First-principles data

Within r2SCAN, hexagonal Fe2NiBe3 in P63/mmc is found to have a net magnetization of 0.88 Bohr magnetons per atom.